Simulation summary

U₃LaAs₄ in Pm-3m, #221 | GGA-PBEsol | net magnetic moment: 0.91 μB per atom